Within LAK, AlNbC [P4/nmm, tetragonal] (remark: doubtful: it includes the strain energy of another functional's geometry) is found to have an energy of formation of -0.27 eV/atom.